Task: estimate the PBEsol result for vacancy-compensated Zn-doped Pca2₁ ZrO2, Zn on 6.25% of cation sites and vacancies on 3.12% of O sites (zero external stress, single Zr30Zn2O62 SQS cell, concerted ferroelectric switching by O migration across the cation layers via Pbcm) (remark: the same calculation in r2SCAN+rVV10 missed its lab check; includes an atom's hop to another site; real films switch at far lower fields).
Answer: theoretical intrinsic coercivity from the steepest slope of the polarization-reversal path, forward 19.1 MV/cm and intrinsic coercive field from the maximum slope of the switching path, backward 11.1 MV/cm

Task: estimate the PBEsol result for polar orthorhombic (Pca21) HfO2 with Ba on 3.12% of the cation sites and compensating vacancies on 1.56% of the O sites ((111) film at 0% biaxial strain, one quasi-random Hf31BaO63 cell, uniform polarization reversal through the tetragonal structure) (remark: the same calculation in r2SCAN+rVV10 missed its lab check; the tetragonal structure is distorted; real films switch at far lower fields).
Answer: theoretical intrinsic coercivity from the steepest slope of the polarization-reversal path, forward 18.2 MV/cm and intrinsic coercive field from the maximum slope of the switching path, backward 7.9 MV/cm

Q: What does LDA give for polar orthorhombic (Pca21) Hf0.5Zr0.5O2 with Al on 6.25% of the cation sites, Ge on 3.12% of the cation sites and compensating vacancies on 1.56% of the O sites (stress-free, one quasi-random Zr15Hf14Al2GeO63 cell, uniform polarization reversal through the tetragonal structure) (remark: the same calculation in r2SCAN+rVV10 missed its lab check; the tetragonal structure is distorted; real films switch at far lower fields)?
A: The theoretical intrinsic coercivity from the steepest slope of the polarization-reversal path, forward is 12.4 MV/cm and the intrinsic coercive field from the maximum slope of the switching path, backward is 6.0 MV/cm.

Q: What does PBEsol give for polar orthorhombic (Pca21) Hf0.5Zr0.5O2 with Ge on 6.25% of the cation sites ((001) film at -2% biaxial strain, one quasi-random Hf15Zr15Ge2O64 cell, uniform polarization reversal with the polar and spacer layers swapping roles) (remark: the same calculation in r2SCAN+rVV10 missed its lab check; real films switch at far lower fields)?
A: The theoretical intrinsic coercivity from the steepest slope of the polarization-reversal path, forward is 11.3 MV/cm and the intrinsic coercive field from the maximum slope of the switching path, backward is 10.6 MV/cm.

Q: What does r2SCAN+rVV10 give for Si-doped wurtzite AlN with Si on 12.5% of cation sites and charge-compensating vacancies on 4.17% of cation sites (fully relaxed, one Al40Si6N48 SQS, uniform switching through the layered hexagonal (P6_3/mmc) structure) (remark: this method missed its lab check; real films switch at far lower fields)?
A: The theoretical intrinsic coercivity from the steepest slope of the polarization-reversal path, forward is 31.2 MV/cm and the intrinsic coercive field from the maximum slope of the switching path, backward is 30.0 MV/cm.

Q: What does r2SCAN give for wurtzite GaN containing 8.33 at.% scandium relative to total cations (biaxially strained (+1%) (0001) film, single Ga44Sc4N48 SQS, coherent polarization reversal through the layered hexagonal phase) (remark: the same calculation in r2SCAN+rVV10 missed its lab check; real films switch at far lower fields)?
A: The theoretical intrinsic coercivity from the steepest slope of the polarization-reversal path, forward is 37.2 MV/cm and the intrinsic coercive field from the maximum slope of the switching path, backward is 37.3 MV/cm.

Task: estimate the LDA result for wurtzite GaN with Sc on 33.3% of the cation sites ((0001) film at +3% biaxial strain, one quasi-random Ga32Sc16N48 cell, uniform polarization reversal through the layered hexagonal structure) (remark: the same calculation in r2SCAN+rVV10 missed its lab check; real films switch at far lower fields).
Answer: theoretical intrinsic coercivity from the steepest slope of the polarization-reversal path, forward 15.6 MV/cm and intrinsic coercive field from the maximum slope of the switching path, backward 15.5 MV/cm

Task: estimate the LDA result for polar orthorhombic (Pca21) HfO2 with Sr on 3.12% of the cation sites and compensating vacancies on 1.56% of the O sites ((111) film at +1% biaxial strain, one quasi-random Hf31SrO63 cell, uniform polarization reversal with the polar and spacer layers swapping roles) (remark: the same calculation in r2SCAN+rVV10 missed its lab check; another path to the same state is lower; real films switch at far lower fields).
Answer: theoretical intrinsic coercivity from the steepest slope of the polarization-reversal path, forward 14.8 MV/cm and intrinsic coercive field from the maximum slope of the switching path, backward 14.5 MV/cm

Task: estimate the r2SCAN result for Ge-doped wurtzite AlN with Ge on 18.8% of cation sites and charge-compensating vacancies on 6.25% of cation sites (fully relaxed, one Al36Ge9N48 SQS, uniform switching through the layered hexagonal (P6_3/mmc) structure) (remark: the same calculation in r2SCAN+rVV10 missed its lab check; real films switch at far lower fields).
Answer: theoretical intrinsic coercivity from the steepest slope of the polarization-reversal path, forward 30.4 MV/cm and intrinsic coercive field from the maximum slope of the switching path, backward 30.0 MV/cm

Task: estimate the r2SCAN result for wurtzite Al0.75Sc0.25N with Si on 12.5% of the cation sites and compensating vacancies on 4.17% of the cation sites (stress-free, one quasi-random Al28Sc12Si6N48 cell, uniform polarization reversal through the layered hexagonal structure) (remark: the same calculation in r2SCAN+rVV10 missed its lab check; real films switch at far lower fields).
Answer: theoretical intrinsic coercivity from the steepest slope of the polarization-reversal path, forward 21.9 MV/cm and intrinsic coercive field from the maximum slope of the switching path, backward 22.5 MV/cm

Task: estimate the r2SCAN+rVV10 result for wurtzite AlN containing 50 at.% scandium relative to total cations (biaxially strained (0%) (0001) film, single Al24Sc24N48 SQS, coherent polarization reversal through the layered hexagonal phase) (remark: this method missed its lab check; real films switch at far lower fields).
Answer: theoretical intrinsic coercivity from the steepest slope of the polarization-reversal path, forward 10.2 MV/cm and intrinsic coercive field from the maximum slope of the switching path, backward 9.8 MV/cm

Task: estimate the r2SCAN+rVV10 result for wurtzite GaN containing 16.7 at.% yttrium relative to total cations (biaxially strained (+1%) (0001) film, single Ga40Y8N48 SQS, coherent polarization reversal through the layered hexagonal phase) (remark: this method missed its lab check; real films switch at far lower fields).
Answer: theoretical intrinsic coercivity from the steepest slope of the polarization-reversal path, forward 34.0 MV/cm and intrinsic coercive field from the maximum slope of the switching path, backward 34.1 MV/cm

Q: What does LDA give for HfO2:Sn (Pca2₁, Sn on 3.12% of cation sites) (at zero stress, one Hf31SnO64 SQS realization, spatially uniform switching, roles of polar and spacer layers exchanged) (remark: the same calculation in r2SCAN+rVV10 missed its lab check; real films switch at far lower fields)?
A: The theoretical intrinsic coercivity from the steepest slope of the polarization-reversal path, forward is 20.8 MV/cm and the intrinsic coercive field from the maximum slope of the switching path, backward is 20.8 MV/cm.

Task: estimate the r2SCAN result for ZrO2:Ti (Pca2₁, Ti on 25% of cation sites) (at zero stress, one Zr24Ti8O64 SQS realization, spatially uniform switching, roles of polar and spacer layers exchanged) (remark: the same calculation in r2SCAN+rVV10 missed its lab check; real films switch at far lower fields).
Answer: theoretical intrinsic coercivity from the steepest slope of the polarization-reversal path, forward 1.4 MV/cm and intrinsic coercive field from the maximum slope of the switching path, backward 5.8 MV/cm

Task: estimate the r2SCAN result for wz-AlN with B on 16.7% of all cation sites, added plane by plane to adjacent (0001) layers (mechanically free, Al40B8N48 cell, homogeneous polarity inversion along the layered hexagonal pathway) (remark: the same calculation in r2SCAN+rVV10 missed its lab check; real films switch at far lower fields).
Answer: theoretical intrinsic coercivity from the steepest slope of the polarization-reversal path, forward 38.2 MV/cm and intrinsic coercive field from the maximum slope of the switching path, backward 38.5 MV/cm

Task: estimate the r2SCAN result for wurtzite GaN with Er on 4.17% of the cation sites (stress-free, one quasi-random Ga46Er2N48 cell, uniform polarization reversal through the layered hexagonal structure) (remark: the same calculation in r2SCAN+rVV10 missed its lab check; real films switch at far lower fields).
Answer: theoretical intrinsic coercivity from the steepest slope of the polarization-reversal path, forward 37.4 MV/cm and intrinsic coercive field from the maximum slope of the switching path, backward 37.5 MV/cm

Task: estimate the r2SCAN result for wurtzite AlN containing 16.7 at.% gadolinium relative to total cations (biaxially strained (+1%) (0001) film, single Al40Gd8N48 SQS, coherent polarization reversal through the layered hexagonal phase) (remark: the same calculation in r2SCAN+rVV10 missed its lab check; real films switch at far lower fields).
Answer: theoretical intrinsic coercivity from the steepest slope of the polarization-reversal path, forward 31.8 MV/cm and intrinsic coercive field from the maximum slope of the switching path, backward 31.2 MV/cm

Task: estimate the LDA result for wurtzite AlN ((0001) film at +1% biaxial strain, uniform polarization reversal through the layered hexagonal structure) (remark: the same calculation in r2SCAN+rVV10 missed its lab check; real films switch at far lower fields).
Answer: theoretical intrinsic coercivity from the steepest slope of the polarization-reversal path, forward 32.7 MV/cm and intrinsic coercive field from the maximum slope of the switching path, backward 32.5 MV/cm

Task: estimate the LDA result for vacancy-compensated Lu-doped Pca2₁ Hf0.5Zr0.5O2, Lu on 12.5% of cation sites and vacancies on 3.12% of O sites (zero external stress, single Hf14Zr14Lu4O62 SQS cell, concerted ferroelectric switching by O migration across the cation layers via Pbcm) (remark: the same calculation in r2SCAN+rVV10 missed its lab check; real films switch at far lower fields).
Answer: theoretical intrinsic coercivity from the steepest slope of the polarization-reversal path, forward 23.7 MV/cm and intrinsic coercive field from the maximum slope of the switching path, backward 29.7 MV/cm

Q: What does r2SCAN+rVV10 give for polar orthorhombic (Pca21) ZrO2 with Sc on 12.5% of the cation sites and Nb on 12.5% of the cation sites (stress-free, one quasi-random Zr24Sc4Nb4O64 cell, uniform polarization reversal with oxygen crossing the cation planes, through Pbcm) (remark: this method missed its lab check; real films switch at far lower fields)?
A: The theoretical intrinsic coercivity from the steepest slope of the polarization-reversal path, forward is 14.2 MV/cm and the intrinsic coercive field from the maximum slope of the switching path, backward is 13.6 MV/cm.

Task: estimate the r2SCAN result for HfO2:Ti (Pca2₁, Ti on 6.25% of cation sites) (ε = -3% (biaxial), (001) film, Hf30Ti2O64 SQS supercell, uniform P reversal, spacer and polar layers trading places) (remark: the same calculation in r2SCAN+rVV10 missed its lab check; real films switch at far lower fields).
Answer: theoretical intrinsic coercivity from the steepest slope of the polarization-reversal path, forward 21.4 MV/cm and intrinsic coercive field from the maximum slope of the switching path, backward 21.4 MV/cm

Task: estimate the PBEsol result for Hf0.5Zr0.5O2:Ti (Pca2₁, Ti on 6.25% of cation sites) ((001) thin film, in-plane biaxial strain -2%, one Hf15Zr15Ti2O64 quasirandom supercell, homogeneous ferroelectric switching along the Pbcm path in which O²⁻ penetrates the cation planes) (remark: the same calculation in r2SCAN+rVV10 missed its lab check; real films switch at far lower fields).
Answer: theoretical intrinsic coercivity from the steepest slope of the polarization-reversal path, forward 17.1 MV/cm and intrinsic coercive field from the maximum slope of the switching path, backward 17.1 MV/cm

Q: What does r2SCAN give for vacancy-compensated Y-doped Pca2₁ ZrO2, Y on 6.25% of cation sites and vacancies on 1.56% of O sites (ε = -1% (biaxial), (001) film, Zr30Y2O63 SQS supercell, uniform P reversal, spacer and polar layers trading places) (remark: the same calculation in r2SCAN+rVV10 missed its lab check; real films switch at far lower fields)?
A: The theoretical intrinsic coercivity from the steepest slope of the polarization-reversal path, forward is 7.6 MV/cm and the intrinsic coercive field from the maximum slope of the switching path, backward is 5.2 MV/cm.

Task: estimate the r2SCAN+rVV10 result for Hf0.5Zr0.5O2:Sn (Pca2₁, Sn on 6.25% of cation sites) (at zero stress, one Hf15Zr15Sn2O64 SQS realization, spatially uniform switching, roles of polar and spacer layers exchanged) (remark: this method missed its lab check; another path to the same state is lower; real films switch at far lower fields).
Answer: theoretical intrinsic coercivity from the steepest slope of the polarization-reversal path, forward 13.5 MV/cm and intrinsic coercive field from the maximum slope of the switching path, backward 13.8 MV/cm

Q: What does LDA give for polar orthorhombic (Pca21) Hf0.5Zr0.5O2 with Ga on 6.25% of the cation sites and compensating vacancies on 1.56% of the O sites ((111) film at 0% biaxial strain, one quasi-random Hf15Zr15Ga2O63 cell, uniform polarization reversal with oxygen crossing the cation planes, through Pbcm) (remark: the same calculation in r2SCAN+rVV10 missed its lab check; real films switch at far lower fields)?
A: The theoretical intrinsic coercivity from the steepest slope of the polarization-reversal path, forward is 16.9 MV/cm and the intrinsic coercive field from the maximum slope of the switching path, backward is 16.7 MV/cm.

Task: estimate the r2SCAN+rVV10 result for HfO2:Ce (Pca2₁, Ce on 18.8% of cation sites) (at zero stress, one Hf26Ce6O64 SQS realization, spatially uniform switching, roles of polar and spacer layers exchanged) (remark: this method missed its lab check; another path to the same state is lower; real films switch at far lower fields).
Answer: theoretical intrinsic coercivity from the steepest slope of the polarization-reversal path, forward 14.0 MV/cm and intrinsic coercive field from the maximum slope of the switching path, backward 13.7 MV/cm

Task: estimate the r2SCAN+rVV10 result for Hf0.5Zr0.5O2:Ti (Pca2₁, Ti on 18.8% of cation sites) (zero external stress, single Hf13Zr13Ti6O64 SQS cell, concerted ferroelectric switching via tetragonal geometry) (remark: this method missed its lab check; the tetragonal structure is distorted; real films switch at far lower fields).
Answer: theoretical intrinsic coercivity from the steepest slope of the polarization-reversal path, forward 16.2 MV/cm and intrinsic coercive field from the maximum slope of the switching path, backward 11.4 MV/cm

Q: What does r2SCAN+rVV10 give for wurtzite GaN with 12.5% Mg on the cation sublattice compensated by V_N on 4.17% of N sites (fully relaxed, one Ga42Mg6N46 SQS, uniform switching through the layered hexagonal (P6_3/mmc) structure) (remark: this method missed its lab check; real films switch at far lower fields)?
A: The theoretical intrinsic coercivity from the steepest slope of the polarization-reversal path, forward is 35.5 MV/cm and the intrinsic coercive field from the maximum slope of the switching path, backward is 36.2 MV/cm.

Q: What does r2SCAN give for wurtzite AlN containing 8.33 at.% neodymium relative to total cations (fully relaxed, one Al44Nd4N48 SQS, uniform switching through the layered hexagonal (P6_3/mmc) structure) (remark: the same calculation in r2SCAN+rVV10 missed its lab check; real films switch at far lower fields)?
A: The theoretical intrinsic coercivity from the steepest slope of the polarization-reversal path, forward is 32.2 MV/cm and the intrinsic coercive field from the maximum slope of the switching path, backward is 31.9 MV/cm.

Q: What does PBEsol give for wurtzite AlN containing 27.1 at.% scandium relative to total cations (biaxially strained (-1%) (0001) film, single Al35Sc13N48 SQS, coherent polarization reversal through the layered hexagonal phase) (remark: the same calculation in r2SCAN+rVV10 missed its lab check; real films switch at far lower fields)?
A: The theoretical intrinsic coercivity from the steepest slope of the polarization-reversal path, forward is 27.5 MV/cm and the intrinsic coercive field from the maximum slope of the switching path, backward is 27.3 MV/cm.

Q: What does r2SCAN+rVV10 give for vacancy-compensated Y-doped Pca2₁ Hf0.5Zr0.5O2, Y on 6.25% of cation sites and vacancies on 1.56% of O sites ((001) thin film, in-plane biaxial strain -3%, one Hf15Zr15Y2O63 quasirandom supercell, homogeneous ferroelectric switching along the Pbcm path in which O²⁻ penetrates the cation planes) (remark: this method missed its lab check; real films switch at far lower fields)?
A: The theoretical intrinsic coercivity from the steepest slope of the polarization-reversal path, forward is 18.0 MV/cm and the intrinsic coercive field from the maximum slope of the switching path, backward is 15.9 MV/cm.

Task: estimate the r2SCAN+rVV10 result for wurtzite GaN containing 16.7 at.% lutetium relative to total cations (biaxially strained (-2%) (0001) film, single Ga40Lu8N48 SQS, coherent polarization reversal through the layered hexagonal phase) (remark: this method missed its lab check; real films switch at far lower fields).
Answer: theoretical intrinsic coercivity from the steepest slope of the polarization-reversal path, forward 46.2 MV/cm and intrinsic coercive field from the maximum slope of the switching path, backward 45.3 MV/cm